HSE06 run on Ba1 Cl4 Pd1(0 1 0) in Pbcn, No. 60, slab thickness = 12.4 Å finished: conduction band minimum below the vacuum level = 3.7 eV
HISS run on K2SrCd2O4 in C2/m, (010) surface, 3.7 Å film finished: conduction band minimum below the vacuum level = 1.2 eV
r²SCAN run on Ba2HgAsSb in P21/m, (010) surface, 9.4 Å film finished: conduction band minimum below the vacuum level = 2.8 eV
PBEsol run on gallium(II) oxide(0 1 0) in Immm, No. 71, slab thickness = 4.0 Å finished: conduction band minimum below the vacuum level = 3.1 eV
PBEsol run on N1 O1 Ta1(0 0 1) in C2/m, No. 12, slab thickness = 12.8 Å finished: conduction band minimum below the vacuum level = 4.5 eV
r²SCAN+rVV10 run on Ba2CoB2O6 in C2/m, (100) surface, 12.5 Å film (remark: not the ground state) finished: conduction band minimum below the vacuum level = 1.9 eV
r²SCAN run on zirconium(IV) pyrophosphate(0 0 1) in Pnnm, No. 58, slab thickness = 10.9 Å finished: conduction band minimum below the vacuum level = 5.2 eV
optB88-vdW run on Mg2 O8 Si3(1 1 0) in C2/m, No. 12, slab thickness = 9.4 Å finished: conduction band minimum below the vacuum level = 3.5 eV
HISS run on In1 K1 S1(0 0 1) in Cmcm, No. 63, slab thickness = 9.0 Å finished: conduction band minimum below the vacuum level = 2.5 eV
AM05 run on Bi2 I2 S1 Te1, two-dimensional crystal (remark: doubtful) finished: conduction band minimum below the vacuum level = 4.6 eV
r²SCAN run on calcium hafnium oxide(11-20) in R-3, No. 148, slab thickness = 8.3 Å finished: conduction band minimum below the vacuum level = 2.0 eV
PBEsol run on C2 Ge1 Si3(1 0 0) in Pmn2_1, No. 31, slab thickness = 9.3 Å finished: conduction band minimum below the vacuum level = 4.8 eV